{"formula": "bare (111)-oriented platinum surface", "case": "surface Pt atom (bonded to 9 Pt, and to C and Mo of the adsorbate; 0.1 Å above the adsorbate-free surface's top heavy atom; one of 2 alike) beside reacted Mo(CO)6 (split into C5MoO5 (on Pt) and CO (on Pt)), adsorption density 0.94 nm⁻²", "xc": "r²SCAN ΔSCF on r²SCAN+rVV10 geometries", "remark": "its lab check passed, but had no case like this; other products may be lower", "Pt 4f7/2 core-level binding energy relative to E_F (calibrated against one experimental peak) [eV]": 71.38, "binding energy offset of the platinum 4f7/2 photoemission peak from the substrate's own peak [eV]": 0.32, "initial-state contribution to the Pt 4f7/2 core-level shift relative to the substrate peak [eV]": 0.13, "ΔBE_final(Pt 4f7/2) vs. substrate peak [eV]": 0.19}